Calculations on Sc3VN4 in Cmmm with r2SCAN meta-GGA yield a volume per atom of 11 Å³ per atom. With HSEsol, we obtain for Hf3SnO8 in P2, monoclinic a volume per atom of 12 Å³ per atom.